With HSE03, we obtain for B4 magnesium oxide a theoretical lowest direct band-gap energy E_dir of 4.835 eV. When MgO (rock-salt, Fm-3m) is measured, the band gap is 7.8 eV (approximate).